| formula | space group | case | theory | result |
|---|---|---|---|---|
| Ga2YN3 | Immm | - | PBE | energy of formation -0.5 eV/atom |
| ordered TiTa0.5Nb0.5Co4 | P3m1 | - | PBE | net moment 0.3 μB/atom |
| FeCoB | Ima2 | +0.75% biaxial strain in the (001) plane | LDA | lattice constant a 4.139 Å; lattice constant b 4.958 Å; lattice constant c 4.885 Å; density 8.321 g/cm³; mean distance to the nearest neighbour 2.089 Å; shortest distance from Co to its first shell of neighbours 2.089 Å |
| PbSiC2 | R3m | -3% biaxial strain in the (0001) plane, other dimensions held | PBE | mean distance to the nearest neighbour 1.952 Å; shortest distance from Si to its first shell of neighbours 1.827 Å; longest distance from Si to its first shell of neighbours 1.991 Å |